First-principles data

Task: estimate the HSE06 result for Y3ReO7 [C2221].
Answer: calculated least direct gap 1.86 eV